Computed values

HSE06 (relaxed in HSE06) predicts that one F atom replacing one O atom in amorphous In-Ga-Zn oxide (In:Ga:Zn atomic ratio 5:1:6) (originally fourfold-coordinated O site, 2.02 Å to Zn, 2.14 Å to In, 2.24 Å to Zn, 2.36 Å to In) (remark: a learned potential made the glass; not checked against measurements; one site in one model) has a Fermi level, counted upwards from the conduction band minimum, at which the ion takes two electrons and parts into a neutral O vacancy and a distant ion (charge +1) of 0.64 eV.
DD-PBE0 predicts that F on O's site in amorphous In-Ga oxide (In:Ga = 1:2) (at an O site originally bonded to Ga at 1.86 Å, Ga at 1.87 Å, Ga at 2.06 Å) (remark: a learned potential made the glass; not checked against measurements; one site in one model) has a Fermi level, counted upwards from the conduction band minimum, at which the ion takes two electrons and parts into a neutral O vacancy and a distant ion (charge +1) of 0.34 eV.
r2SCAN meta-GGA predicts that Cl on O's site in amorphous In2O3 (mean over sites) (remark: a learned potential made the glass; not checked against measurements; the sites that gave a value needn't be typical; some of the neutral vacancies are shallow in r2SCAN, and may ionise in a larger cell) has a Fermi level, counted upwards from the conduction band minimum, at which the ion takes two electrons and parts into a neutral O vacancy and a distant ion (charge +1) of 0.73 eV.
r2SCAN meta-GGA gives one F atom replacing one O atom in amorphous In-Ga-Zn oxide (In:Ga:Zn atomic ratio 10:1:1) (on a fourfold-coordinated O site with In neighbors at 2.09, 2.15, 2.26 and 2.42 Å in the defect-free host) (remark: a learned potential made the glass; not checked against measurements; one site in one model) a Fermi level, counted upwards from the conduction band minimum, at which the ion takes two electrons and parts into a neutral O vacancy and a distant ion (charge +1) of 0.91 eV.
HISS gives one F atom replacing one O atom in amorphous In-Ga-Zn oxide (In:Ga:Zn atomic ratio 1:1:4) (on a host O site, original nearest neighbours Ga (1.84 Å), Ga (1.88 Å), Zn (2.02 Å) and Zn (2.25 Å)) (remark: a learned potential made the glass; not checked against measurements; one site in one model; includes a lasting rearrangement of the glass) a Fermi level, counted upwards from the conduction band minimum, at which the ion takes two electrons and parts into a neutral O vacancy and a distant ion (charge +1) of 0.42 eV.
HSE06 (relaxed in HSE06) gives Cl on O's site in amorphous Ga-Zn oxide (Ga:Zn = 5:1) (at an O site originally bonded to Ga at 1.84 Å, Ga at 1.92 Å, Ga at 1.96 Å) (remark: a learned potential made the glass; not checked against measurements; one site in one model) a Fermi level, counted upwards from the conduction band minimum, at which the ion takes two electrons and parts into a neutral O vacancy and a distant ion (charge +1) of 0.14 eV.
HSE06 (relaxed in HSE06) predicts that O-site F in amorphous In-Ga mixed oxide ([In]:[Ga] = 1:5) (at the oxygen site bound to gallium at 1.84 and 1.87 Å and to indium at 2.09 Å before defect formation) (remark: a learned potential made the glass; not checked against measurements; one site in one model; includes a lasting rearrangement of the glass) has a Fermi level, counted upwards from the conduction band minimum, at which the ion takes two electrons and parts into a neutral O vacancy and a distant ion (charge +1) of 0.55 eV.
HSE06 (relaxed in HSE06) predicts that one Cl atom replacing one O atom in amorphous In-Ga-Zn oxide (In:Ga:Zn atomic ratio 5:1:3) (O site originally coordinated by Ga (1.88 Å) and three In (2.16, 2.18 and 2.23 Å)) (remark: a learned potential made the glass; not checked against measurements; one site in one model) has a Fermi level, counted upwards from the conduction band minimum, at which the ion takes two electrons and parts into a neutral O vacancy and a distant ion (charge +1) of 0.42 eV.